crystal; symmetry; case; theory; share of the equilibrium shape on {0001} [%]
BaPt3Ag2; P6/mmm; face: (0 0 1); r2SCAN; 7.3